DFT results

We ran r2SCAN meta-GGA on the (Cl$_{C}$–B$_{C}$) defect complex in 4H-SiC (4H polytype, charge -2, on the C site with 4 Si at 1.88 to 1.90 Å and the C site with 4 Si at 1.89 Å) (remark: such values missed their lab check) and found that its defect-induced change in the 1s binding energy of one carbon atom 2.7 Å from the center of the defect (initial-state model, relative to the perfect crystal) is -0.73 eV, its defect-induced change in the 1s binding energy of one carbon atom 3.5 Å from the center of the defect (initial-state model, relative to the perfect crystal) is -0.18 eV, its initial-state C 1s core-level shift (CLS, binding-energy scale) from the perfect lattice for one atom in the shell 4.1 Å from the defect center, ranked 3rd of the shell's 3 site classes by decreasing value is -0.70 eV, its initial-state ΔE$_B$(C 1s) w.r.t. perfect crystal (one atom at r = 4.1 Å from defect center, 2nd highest value of 3 site types at this r) is -0.60 eV, its carbon 1s initial-state core-level shift (CLS) in binding energy with respect to the pristine crystal, for the one atom with the highest value among 3 inequivalent types 4.1 Å from the center of the defect is -0.16 eV and its defect-induced change in the 1s binding energy of one carbon atom 4.5 Å from the center of the defect (initial-state model, relative to the perfect crystal) is -0.55 eV.